formula  symmetry  method  bulk modulus [GPa]
LiTiIrPd  F4̄3m, #216  r2SCAN meta-GGA  170